DFT results

| compound | system | theory | remark | O 1s binding energy shift in the initial-state approximation, relative to the O mean in the pristine film [eV] | defect-induced initial-state shift in the O 1s binding energy of the same atom [eV] |
|---|---|---|---|---|---|
| a-InGaZnO4 | O atom (bonded to 2 In, 1 Ga and 1 Zn; 2.40 Å from the defect) at an O vacancy (charge +2; the missing O was bonded to 2 In, 1 Ga and 1 Zn; nearest metals Ga at 2.2 Å, Zn at 2.4 Å, In at 2.4 Å, In at 3.0 Å and Zn at 3.4 Å) | r2SCAN | not checked against measurements; a learned potential made the glass; without the cell's charged background, about 0.2 eV higher per unit of positive charge; with the core hole its sign may differ | 0.34 | 0.40 |